Task: estimate the ωB97M-V//ωB97X-D3(BJ) result for gaseous TaF4(NiPr2) (name: (diisopropylamido)tetrafluorotantalum) (remark: not checked against measurements; the ion is at best metastable).
Answer: adiabatic ionization potential 8.42 eV